| formula | symmetry | case | theory | remark | electron work function [eV] |
|---|---|---|---|---|---|
| tetragonal Sr₂Cu₆As₅ | I4/mmm | (101) facet, 8.2 Å film | r2SCAN | doubtful: the cells may differ in a second way, such as a distortion that only some of them made, so their differences needn't come from the stated change | 4.47 |
| Heusler TiCo2Sn | Fm-3m | (110) surface, 4.2 Å film | LDA | - | 4.05 |
| Zr4AuGa | P4/mcc | (101) surface, 4.2 Å film | PBEsol | - | 3.83 |
| rhombohedral Ca₃La₂ | R3̄m | (112̄0) facet, 3.7 Å film | r2SCAN | - | 2.89 |
| tetragonal Pd₅Ag₄ | I4/mmm | (100) facet, 16.8 Å film | PBEsol | - | 4.63 |
| TiCu₂ | - | (101̄0)-oriented slab, about 7 Å thick, with Ag for the outermost Cu | PBEsol | - | 4.65 |
| tetragonal IrRh₃ | I4/mmm | (100) facet, 3.8 Å film | r2SCAN | - | 5.09 |
| tetragonal Sc₄FeAl₃ | P4/mmm | (110) facet, 11.3 Å film | PBEsol | - | 3.92 |